DFT results

pyrite FeS2 (Pa-3) by r2SCAN → mean Bader charge (Fe) 0.80 e, mean Bader charge (S) -0.40 e
Au4InSb2 (P-1, #2) by r2SCAN → nearest neighbours (Au–Sb) 2.70 Å, nearest neighbours (Au–In) 2.76 Å
Hf4RhPd (Cmmm, #65) by r2SCAN → width of hyperbolic range 0.00 eV, mean interband ε2 from 800 to 2500 nm 32
K2LiInAs2 (Cmce, #64) by r2SCAN+rVV10 shifted to the HSE06 gap → refractive index at 589 nm (along a) 3.31, refractive index at 589 nm (along b) 3.15, refractive index at 589 nm (along c) 3.19
Sr5Ge5Si2 (C2/m, #12) by r2SCAN → states at the Fermi level 0.31 per eV per atom
cobalt hydroxide (C2/m, #12) by r2SCAN+U+rVV10 → mean spins with what they induce (Co) 3 μB
La2PtP (R-3m, #166) by r2SCAN+rVV10 → nearest neighbours (La–P) 3.00 Å, nearest neighbours (La–Pt) 3.01 Å
Sc3RuCu2 (Cmmm) by r2SCAN → permittivity at 633 nm (ε1) 0.87, permittivity at 633 nm (ε2) 10